DFT results

When the reaction SiH3(NiPr2) → SiH3* + NiPr2* (SiH3(NiPr2) = (diisopropylamino)silane) at a full inhibitor layer of aniline (bound by aniline → C6H6N* + ½ H2; 2.7 per nm²) on bare (110) face of tungsten (in-plane cell area 1.48 nm², pressure of the gas 10 Pa) is calculated with transition-state theory on rev-vdW-DF2//r2SCAN+rVV10 (remark: not checked against measurements; from a constrained structure, not a true saddle; other bonds change too; the inhibitors move aside, over an unknown barrier; the product can fall back, so it assumes a further step that takes 1 s; with estimated vibrations), the log10 of the net turnover frequency in s⁻¹ at 150 °C, neglecting competing reactions is -26.7, the log10 of the net turnover frequency in s⁻¹ at 250 °C, neglecting competing reactions is -22.1 and the log10 of the net turnover frequency in s⁻¹ at 350 °C, neglecting competing reactions is -20.7.
When the reaction AlEt3 → AlEt2* + Et* (AlEt3 = triethylaluminium) at a full inhibitor layer of butanethiol (bound by BuSH → C4H9S* + ½ H2; 5.7 per nm²), less one molecule per cell, on bare Ru(0001) (1.57 nm² cell, gas at 10 Pa) is calculated with transition-state theory on optB88-vdW//r2SCAN+rVV10 (remark: not checked against measurements; from a constrained structure, not a true saddle; the product can fall back, so it assumes a further step that takes 1 s; the top may be a constrained point on the way into the layer; with estimated vibrations), the log10 of the net turnover frequency in s⁻¹ at 150 °C, neglecting competing reactions is -10.4, the log10 of the net turnover frequency in s⁻¹ at 250 °C, neglecting competing reactions is -11.5 and the log10 of the net turnover frequency in s⁻¹ at 350 °C, neglecting competing reactions is -12.1.
When the reaction C4H12NSi* + H2O → C4H13NOSi + H* at a full inhibitor layer of bis(dimethylamino)dimethylsilane (bound by SiMe2(NMe2)2 + H* → SiC4H12N* + C2H7N; 2.0 per nm²) on amorphous MoO₃ slab with a surface OH density of 4.1 per nm², modeling the native oxide on molybdenum (in-plane cell area 1.46 nm², pressure of the gas 10 Pa) is calculated with transition-state theory on optB88-vdW//r2SCAN+rVV10 (remark: r2SCAN+rVV10 missed its lab check on layers' densities and losses; from a constrained structure, not a true saddle; one patch of a glass that a learned potential made; with estimated vibrations), the log10 of the net turnover frequency in s⁻¹ at 150 °C, neglecting competing reactions is -5.6, the log10 of the net turnover frequency in s⁻¹ at 250 °C, neglecting competing reactions is -3.3, the log10 of the net turnover frequency in s⁻¹ at 350 °C, neglecting competing reactions is -1.7 and the log10 of the net turnover frequency in s⁻¹ at 450 °C, neglecting competing reactions is -0.5.
We ran transition-state theory on HSE06-D3(BJ)//r2SCAN+rVV10 on the reaction O-H* + Hf(NMe2)4 → O-Hf(NMe2)3* + HNMe2 (Hf(NMe2)4 = tetrakis(dimethylamido)hafnium) at a full inhibitor layer of hexanethiol (bound by HexSH + OH* → C6H13S* + H2O; 4.2 per nm²), less one molecule per cell, on a-HfO₂ with an OH site density of 6.7 sites/nm² (in-plane cell area 1.19 nm², pressure of the gas 10 Pa) (remark: not checked against measurements; from a constrained structure, not a true saddle; one patch of a glass that a learned potential made; the separated products may be too high; the top may be a constrained point on the way into the layer; with estimated vibrations) and found that its log10 of the net turnover frequency in s⁻¹ at 150 °C, neglecting competing reactions is -13.9 and its log10 of the net turnover frequency in s⁻¹ at 250 °C, neglecting competing reactions is -12.3.
When the reaction C4H3S* + H2O → thiophene + OH* at a full inhibitor layer of thiophene (bound by thiophene → C4H3S* + ½ H2; 4.7 per nm²) on bare (111) face of copper (in-plane cell area 1.48 nm², pressure of the gas 10 Pa) is calculated with transition-state theory on optB88-vdW//r2SCAN+rVV10 (remark: r2SCAN+rVV10 missed its lab check on layers' densities and losses; a higher saddle may lie on the way; includes a rearrangement of the surface; other bonds change too; the loss may only thin the layer; the reference surface relaxed to a lower form; the surface rearranged as it relaxed), the log10 of the net turnover frequency in s⁻¹ at 150 °C, neglecting competing reactions is -6.6, the log10 of the net turnover frequency in s⁻¹ at 250 °C, neglecting competing reactions is -5.2, the log10 of the net turnover frequency in s⁻¹ at 350 °C, neglecting competing reactions is -4.2 and the log10 of the net turnover frequency in s⁻¹ at 450 °C, neglecting competing reactions is -3.5.
We ran transition-state theory on optB88-vdW//r2SCAN+rVV10 on the reaction TiI4 → TiI3* + I* at a full inhibitor layer of aniline (bound by aniline → C6H6N* + ½ H2; 4.5 per nm²) on pristine TiN(100) (in-plane cell area 1.78 nm², pressure of the gas 10 Pa) (remark: not checked against measurements; an unconfirmed saddle; the product can fall back, so it assumes a further step that takes 1 s; with estimated vibrations) and found that its log10 of the net turnover frequency in s⁻¹ at 250 °C, neglecting competing reactions is -20.3, its log10 of the net turnover frequency in s⁻¹ at 400 °C, neglecting competing reactions is -18.8 and its log10 of the net turnover frequency in s⁻¹ at 550 °C, neglecting competing reactions is -17.8.
When the reaction O-H* + MoO2Cl2 → O-MoO2Cl* + HCl at a full inhibitor layer of butylsilane (bound by SiH3(nBu) + H* → SiC4H11* + H2; 2.7 per nm²) on a-Al₂O₃ with an OH site density of 7.2 sites/nm² (in-plane cell area 1.11 nm², pressure of the gas 10 Pa) is calculated with transition-state theory on rev-vdW-DF2//r2SCAN+rVV10 (remark: not checked against measurements; one patch of a glass that a learned potential made; the slab has a lower form; with estimated vibrations), the log10 of the net turnover frequency in s⁻¹ at 250 °C, neglecting competing reactions is 1.6, the log10 of the net turnover frequency in s⁻¹ at 400 °C, neglecting competing reactions is 1.0 and the log10 of the net turnover frequency in s⁻¹ at 550 °C, neglecting competing reactions is 0.6.
When the reaction CoCp(CO)2 → Co(C5H5)(CO)* + CO (CoCp(CO)2 = dicarbonyl(cyclopentadienyl)cobalt) at a full inhibitor layer of bis(dimethylamino)dimethylsilane (bound by SiMe2(NMe2)2 + H* → SiC4H12N* + C2H7N; 2.1 per nm²), less one molecule per cell, on a-SiO₂ with an OH site density of 4.1 sites/nm² (in-plane cell area 1.45 nm², pressure of the gas 10 Pa) is calculated with transition-state theory on HSE06-D3(BJ)//r2SCAN+rVV10 (remark: not checked against measurements; one patch of a glass that a learned potential made; the reference layer relaxed to a lower form; the slab has a lower form; with estimated vibrations), the log10 of the net turnover frequency in s⁻¹ at 150 °C, neglecting competing reactions is -16.0, the log10 of the net turnover frequency in s⁻¹ at 250 °C, neglecting competing reactions is -13.0 and the log10 of the net turnover frequency in s⁻¹ at 350 °C, neglecting competing reactions is -10.9.
When the reaction Ru(EtCp)2 → Ru(EtCp)* + EtCp* (Ru(EtCp)2 = bis(ethylcyclopentadienyl)ruthenium) at a full inhibitor layer of butanethiol (bound by BuSH → C4H9S* + H*; 4.4 per nm²) on bare NiSi(010), in the setting Pnma, whose b is the shortest axis (1.13 nm² cell, gas at 10 Pa) is calculated with transition-state theory on r2SCAN+rVV10 (remark: not checked against measurements; a structure isn't fully relaxed; a surface atom is drawn up, over an unknown barrier; from a constrained structure, not a true saddle; other bonds change too; the final products' energy is unknown; the inhibitors move aside, over an unknown barrier; the slab has a lower form; with estimated vibrations), the log10 of the net turnover frequency in s⁻¹ at 150 °C, neglecting competing reactions is -69.8, the log10 of the net turnover frequency in s⁻¹ at 250 °C, neglecting competing reactions is -56.7 and the log10 of the net turnover frequency in s⁻¹ at 350 °C, neglecting competing reactions is -47.8.
When the reaction C2H3O2* → CH3* + CO2 at a full inhibitor layer of acetic acid (bound by AcOH → C2H3O2* + ½ H2; 7.2 per nm²) on bare Pt(111) (1.67 nm² cell) is calculated with transition-state theory on rev-vdW-DF2//r2SCAN+rVV10 (remark: r2SCAN+rVV10 missed its lab check on layers' densities and losses; a higher saddle may lie on the way; faster ways of decomposing weren't searched), the log10 of the net turnover frequency in s⁻¹ at 150 °C, neglecting competing reactions is -14.8, the log10 of the net turnover frequency in s⁻¹ at 250 °C, neglecting competing reactions is -9.4, the log10 of the net turnover frequency in s⁻¹ at 350 °C, neglecting competing reactions is -5.8 and the log10 of the net turnover frequency in s⁻¹ at 450 °C, neglecting competing reactions is -3.1.
We ran transition-state theory on optB88-vdW//r2SCAN+rVV10 on the reaction N-H* + MoO2Cl2 → N-MoOCl2(OH)* on (NH₂ + H)/Si(100)-(2×1) (1 NH₂ and 1 H per dimer, all NH₂ on the same side of the row) (in-plane cell area 1.18 nm², pressure of the gas 10 Pa) (remark: r2SCAN+rVV10 missed its lab check on sticking probabilities; a spin crossing wasn't calculated; other bonds change too; the product can fall back, so it assumes a further step that takes 1 s; the saddle may be that of another motion) and found that its log10 of the net turnover frequency in s⁻¹ at 150 °C, neglecting competing reactions is -6.8, its log10 of the net turnover frequency in s⁻¹ at 250 °C, neglecting competing reactions is -5.4, its log10 of the net turnover frequency in s⁻¹ at 350 °C, neglecting competing reactions is -4.5 and its log10 of the net turnover frequency in s⁻¹ at 450 °C, neglecting competing reactions is -4.4.
When the reaction N-H* + Ru(EtCp)2 → N-Ru(EtCp)* + EtCpH (Ru(EtCp)2 = bis(ethylcyclopentadienyl)ruthenium) at a full inhibitor layer of pinacolborane (bound by HBpin + H* → BC6H12O2* + H2; 1.7 per nm²) on amorphous Si₃N₄ with surface densities of 4.3 NH₂ and 4.3 NH per nm² (in-plane cell area 1.16 nm², pressure of the gas 10 Pa) is calculated with transition-state theory on HSE06-D3(BJ)//r2SCAN+rVV10 (remark: not checked against measurements; its edge-sharing tetrahedra may be unusually reactive; one patch of a glass that a learned potential made; the slab has a lower form; with estimated vibrations), the log10 of the net turnover frequency in s⁻¹ at 150 °C, neglecting competing reactions is -27.3, the log10 of the net turnover frequency in s⁻¹ at 250 °C, neglecting competing reactions is -21.4 and the log10 of the net turnover frequency in s⁻¹ at 350 °C, neglecting competing reactions is -17.8.